Computed values

| crystal | space group | system | functional | remark | result | experiment |
|---|---|---|---|---|---|---|
| AgH₃NBr | P2₁/m, No. 11 | (010) surface, film thickness 5.9 Å | PBEsol | - | electron affinity 2.57 eV | - |
| ScAu3O6 | P-1 | - | SevenNet-0+D3(BJ) (machine-learned potential) | - | formation enthalpy -1.00 eV per atom | - |
| Hf6Re2WPt3 | Cmmm | - | PBEsol | - | volume per atom 17.5 Å³ per atom | - |
| SrMg₄Pd₂ | P4₂/mnm, No. 136 | neutral antisite magnesium on the palladium sublattice, 28-site supercell | HSE06 | - | DOS within ~0.4 eV of E_F 0.358 states/eV per atom | - |
| MoCu₄ | I4/mmm, No. 139 | - | HSE06 | - | calculated band gap 0.00 eV | - |
| MgCd2SSe2 | Cmc21 | - | HSE06 | - | calculated widest gap in the density of states around E_F 2.407 eV; calculated E_LUMO − E_HOMO 2.407 eV | - |
| Sn₅GeSe₆ | C2/m, No. 12 | - | LDA | - | calculated E_LUMO − E_HOMO 0.000 eV | - |
| Ag₅Sn | R32, No. 155 | magnesium on the silver site (next to 10 Ag and 2 Sn), sublattice concentration 1/20 | r2SCAN | - | DOS within ~0.4 eV of E_F 0.256 states/eV per atom | - |
| A15 V3Pd | Pm-3n | Rh substituting for Pd, 1 in 8 | PBEsol | - | DOS within ~0.4 eV of E_F 1.298 states/eV per atom | - |
| Nb4ZnSi | P4/mcc | (101) surface, 7.8 Å film | HSE12 | - | calculated band gap 0.00 eV | - |
| wurtzite MgTe | - | chlorine on the tellurium site, sublattice concentration 1/18 | r²SCAN50 | doubtful: the k-mesh, or the interpolation on it, may be too coarse | calculated widest gap in the density of states around E_F 3.241 eV; net magnetic moment of the simulation cell (spin only) 1 Bohr magnetons; highest spin magnetic moment among all atomic sites 0.026 Bohr magnetons | undoped MgTe (β, wurtzite, P63mc): band gap = 3.49 eV (direct) |
| MgAu₂ZnAl | P3m1, No. 156 | (11-20) surface, film thickness 4.4 Å | r2SCAN | - | electron work function 4.13 eV | - |
| Mg₂AuIn | P4/mmm, No. 123 | - | LDA | - | DOS within ~0.4 eV of E_F 0.346 states/eV per atom | - |
| ScPdAg | I4mm, No. 107 | cobalt on the palladium site, sublattice concentration 1/9 | HSEsol | - | DOS within ~0.4 eV of E_F 0.437 states/eV per atom; spin polarisation in the vicinity of the Fermi level -0.01 %; net magnetic moment of the simulation cell (spin only) 1.547 Bohr magnetons; highest spin magnetic moment among all atomic sites 1.982 Bohr magnetons | - |
| SrAg₅Se₄ | Immm, No. 71 | - | LDA | doubtful: it includes the strain energy of another functional's geometry | formation enthalpy -0.37 eV per atom | - |
| Ba₃Au₂Ge₄ | C2/m, No. 12 | neutral interstitial helium atom, 27-site supercell | r2SCAN | - | DOS within ~0.4 eV of E_F 0.442 states/eV per atom | - |